Simulation summary

| Crystal | Symmetry | System | Method | Remark | Result |
|---|---|---|---|---|---|
| CoPd intermetallic | #65 | uniaxial [001] strain of -1% | DFT (PBEsol) | - | longest distance from Co to its first shell of neighbours 2.698 Å; mean transverse strain 0.401 % |
| CoPdNi2 intermetallic | #12 | uniaxial [100] strain of +1% | DFT (PBE) | - | longest distance from Co to its first shell of neighbours 2.599 Å; mean transverse strain -0.274 % |
| CoPdTe4 | P2/m | -2.4% biaxial strain in the (001) plane | DFT (LDA) | - | longest distance from Co to its first shell of neighbours 2.502 Å; strain normal to the (001) plane 1.865 % |
| cobalt nickel silicide (Co3NiSi8) | #47 | uniaxial [001] strain of +2% | DFT (PBE) | - | longest distance from Co to its first shell of neighbours 2.348 Å; mean transverse strain -0.631 % |
| RuRhCo2 intermetallic | #8 | biaxial ε_∥ = -2%, (010) plane | DFT (PBE) | - | longest distance from Co to its first shell of neighbours 2.697 Å; strain normal to the (010) plane 1.805 % |
| Fe6Co5Ni intermetallic | #47 | uniaxial [010] strain of -0.8% | DFT (PBE) | - | longest distance from Co to its first shell of neighbours 2.468 Å; mean transverse strain 0.309 % |
| MnFe2CoNi2 intermetallic | #10 | uniaxial [010] strain of +0.8% | DFT (PBE) | - | longest distance from Co to its first shell of neighbours 2.934 Å; mean transverse strain -0.300 % |
| cobalt nickel silicide (Co3Ni2Si10) | #71 | biaxial ε_∥ = -3%, (001) plane | DFT (PBEsol) | - | longest distance from Co to its first shell of neighbours 2.301 Å; strain normal to the (001) plane 2.295 % |
| CoCu3Al3 intermetallic | #44 | biaxial ε_∥ = +1.5%, (100) plane | DFT (PBEsol) | - | longest distance from Co to its first shell of neighbours 2.738 Å |
| RhCo7 | C2/m | +2% uniaxial strain along [001] | DFT (PBEsol) | - | longest distance from Co to its first shell of neighbours 2.546 Å; mean transverse strain -0.558 % |
| cobalt platinum nickel silicide (CoPtNi2Si4) | #11 | biaxial ε_∥ = -1.6%, (001) plane | DFT (PBE) | - | longest distance from Co to its first shell of neighbours 2.847 Å; strain normal to the (001) plane 1.482 % |
| NiCoGeSi | #4 | uniaxial [010] strain of +2.4% | DFT (PBE) | - | longest distance from Co to its first shell of neighbours 2.887 Å; mean transverse strain -0.761 % |
| RuCo intermetallic | #8 | uniaxial [001] strain of -3% | DFT (PBEsol) | - | longest distance from Co to its first shell of neighbours 2.580 Å; mean transverse strain 0.758 % |
| CoNi3Ge2Si2 | Pm | -3% uniaxial strain along [010] | DFT (PBEsol) | - | longest distance from Co to its first shell of neighbours 2.820 Å; mean transverse strain 1.355 % |
| Ru2Co2NiSi10 | Cm | +1% biaxial strain in the (001) plane | DFT (PBEsol) | - | longest distance from Co to its first shell of neighbours 2.357 Å; strain normal to the (001) plane -1.363 % |
| Ba2H6CoO6 | #14 | biaxial ε_∥ = +2.4%, (010) plane | DFT (PBE) | - | longest distance from Co to its first shell of neighbours 2.133 Å; strain normal to the (010) plane -2.299 % |
| cobalt tungsten phosphide (CoWP) | #62 | - | DFT (r2SCAN) | - | longest distance from Co to its first shell of neighbours 2.318 Å |
| FeCoNi2 intermetallic | #25 | biaxial ε_∥ = -1%, (001) plane | DFT (PBEsol) | - | longest distance from Co to its first shell of neighbours 2.471 Å; strain normal to the (001) plane 1.123 % |
| Mo2Ru3Co | Cm | +0.8% uniaxial strain along [010] | DFT (PBE) | - | longest distance from Co to its first shell of neighbours 2.766 Å; mean transverse strain -0.237 % |
| NbRuCoAl intermetallic | #99 | biaxial ε_∥ = -2.4%, (001) plane | DFT (PBEsol) | doubtful | longest distance from Co to its first shell of neighbours 3.105 Å |
| Fe2Co3PtNi6 | Pm | +1% biaxial strain in the (010) plane | DFT (PBEsol) | - | longest distance from Co to its first shell of neighbours 2.649 Å; strain normal to the (010) plane -1.246 % |
| cobalt boride (CoB) | #62 | uniaxial [100] strain of +2% | DFT (PBEsol) | - | longest distance from Co to its first shell of neighbours 2.133 Å; mean transverse strain -0.628 % |
| cobalt chromium germanide (CoCrGe2) | #4 | uniaxial [001] strain of -2% | DFT (PBE) | - | longest distance from Co to its first shell of neighbours 2.978 Å; mean transverse strain 0.636 % |
| cobalt boride (Co4B3) | #15 | P = 2.5 GPa | DFT (PBEsol) | - | longest distance from Co to its first shell of neighbours 2.224 Å; change in volume -0.868 % |